compound  space group  case  functional  result
Mg₂SnSiP₄  I-4, No. 82  -  r2SCANh  calculated least direct gap 2.42 eV; density 2.91 g/cm³; energy above competing phases 5 meV/atom
CeIr₂Sn₂  P4/nmm, No. 129  -  r²SCAN  Young's modulus 100 GPa
Cm2O2(CN2)  P-3m1  -  r²SCAN  formation energy -2.2 eV per atom
La₂SnSe₄  I-42d, No. 122  start: r²SCAN  GW (G0W0@r2SCAN)  calculated band gap 2.2 eV